[r²SCAN] Y4Ir3 (I-43d), (100) surface: surface energy γ = 1.3 J/m2
[r2SCAN+rVV10] (100)-oriented Li3TaTe4 surface (P-43m) (remark: may be polar): surface energy γ = 0.4 J/m2
[r²SCAN] CaCu2ZrO4 (Pbcm), (010) surface: surface energy γ = 0.8 J/m2
[r²SCAN] (10-11)-oriented ScTaFe4 surface (P-6m2): surface energy γ = 2.5 J/m2
[r²SCAN] (320)-oriented Ca5Au2Pb4 surface (Pbam): surface energy γ = 0.7 J/m2
[r²SCAN] (110)-oriented Na3CrO4 surface (Pmn21): surface energy γ = 0.4 J/m2
[r²SCAN] (010)-oriented Fe3Ni surface (Cmmm): surface energy γ = 2.4 J/m2
[r²SCAN] (100)-oriented Lu2MgO4 surface (Fd-3m) (remark: may be polar): surface energy γ = 1.7 J/m2
[r²SCAN] (201)-oriented Pt3Al surface (P4/mbm): surface energy γ = 2.0 J/m2
[r2SCAN+U+rVV10] Ti7F27 (P1), (001) surface (remark: may be polar): surface energy γ = 0.1 J/m2
[r2SCAN+rVV10] Ba4Sb2Te (Pbam), (120) surface (remark: may be polar): surface energy γ = 0.5 J/m2
[GGA-PBEsol] (101)-oriented LaNb3O9 surface (Pmma): surface energy γ = 1.1 J/m2
[r2SCAN+rVV10] Hg2Ta2O7 (Fd-3m), (110) surface: surface energy γ = 2.1 J/m2
[r2SCAN+rVV10] (131)-oriented Ho3Er2Se6 surface (C2/m): surface energy γ = 0.7 J/m2
[r²SCAN] (210)-oriented ScRh2Ga surface (Fm-3m): surface energy γ = 2.0 J/m2
[r²SCAN] (201)-oriented MnNi2Pt3 surface (P4/mmm): surface energy γ = 2.3 J/m2